Calculated properties

adsorbate-free Cu2O(111), ordered monolayer of the carboxylic acid C9H18O2 (R-COOH → RCOO* + H*, R = octyl, H* on a surface anion), Γ = 3.23 molecules nm⁻², 1/cell / rev-vdW-DF2 (remark: not checked against measurements; a non-stoichiometric surface may be more stable; protons moved, so the layer isn't quite the equation's product; includes a rearrangement of the surface) / reaction energy per molecule relative to the uncoated surface and gas-phase molecules (negative = favorable): -2.09 eV / monolayer formation energy per unit area from the uncoated surface and the gas (negative if favourable): -6.8 eV/nm²